First-principles data

1. Rb<sub>3</sub>MgHg<sub>2</sub>F<sub>9</sub> (P-3m1): hybrid DFT (HSE06) computed least direct gap 3.91 eV, computed band gap with spin-orbit coupling 3.71 eV, computed least direct gap with spin-orbit coupling 3.79 eV
2. Ba3In2As4 (Pnnm): r²SCAN+rVV10 shifted to the HSE06 gap refractive index at 589 nm (along a) 3.40, refractive index at 589 nm (along b) 3.54, refractive index at 589 nm (along c) 3.73
3. Ni<sub>3</sub>Rh (C2/m): DFT (r2SCAN) nearest neighbours (Ni–Ni) 2.49 Å, nearest neighbours (Ni–Rh) 2.53 Å
4. thorium nitride chloride (P4/nmm): DFT (r2SCAN) elastic constant (C11) 184 GPa, elastic constant (C12) 61.6 GPa, elastic constant (C13) 60.6 GPa, elastic constant (C33) 102 GPa, elastic constant (C44) 30.7 GPa, elastic constant (C66) 89.7 GPa